In2Al2N3P in Cm / DFT (PBEsol) / shortest distance between two atoms: 1.866 Å
MoWS$_{4}$, neutral S vacancy defect (Vac$_\text{S}$) (next to 1 Mo and 2 W) in a sheet, pure-element reservoirs, 36-atom supercell / SevenNet-0 (machine-learned potential) / formation energy: 2.70 eV
hexagonal AgBa$_{3}$N in No. 194 / DFT (PBEsol) / formation energy: -0.38 eV per atom
(11$\bar{2}$0)-oriented trigonal PbSbAsO$_{6}$ surface in No. 149, slab thickness = 7.8 Å / r2SCAN meta-GGA (remark: doubtful: it includes the strain energy of another functional's geometry) / surface energy: 1.00 J/m²
monoclinic Ga$_{4}$Al$_{2}$P$_{5}$As in No. 8 / GFN1-xTB (tight binding) / shear modulus (Hill average): 36.56 GPa / Young's modulus (Hill average): 92.56 GPa / Poisson's ratio (Hill average): 0.266 / Vickers hardness (empirical estimate): 5.521 GPa
monoclinic GeSiN$_{2}$O in No. 8, neutral Ge-on-Si antisite defect (Ge$_\text{Si}$), supercell size: 30 atoms / revTPSS / theoretical widest gap near the Fermi level: 3.754 eV / theoretical gap between filled and empty levels: 3.754 eV
monoclinic AlNbO4 in C2/m, (100) surface, 5.8 Å film / DFT (PBE) / electron affinity: 3.90 eV
(001)-oriented tetragonal zirconium titanate surface in No. 88, slab thickness = 7.8 Å / DFT-LDA / electron affinity: 4.36 eV
orthorhombic Ta$_{3}$Al$_{5}$ in No. 47, substitutional Sn impurity at the Al site (Sn$_\text{Al}$) (site 1 of 4), 20% Sn substitution / r2SCAN meta-GGA / density of states within about 0.4 eV of the Fermi level: 0.533 states/eV per atom
211 MAX phase Zr$_{2}$AlC / DFT (PBEsol) (remark: doubtful: it includes the strain energy of another functional's geometry) / formation energy: -0.72 eV per atom
(11$\bar{2}$0)-oriented NiAs-type chromium antimonide surface, slab thickness = 8.0 Å / DFT-LDA / surface energy: 1.46 J/m²
Hf2CN in P-3m1, (10-10) surface, 11.0 Å film / DFT-LDA / work function: 3.05 eV